Within optB86b-vdW, Bi2 S2 Sb2 Se1 Te3 [#8] (remark: doubtful: it includes the strain energy of another functional's geometry) is found to have an energy of mixing from BiSbSTe2 and BiSbSSe2 in the Cm structure of 14.04 meV/atom.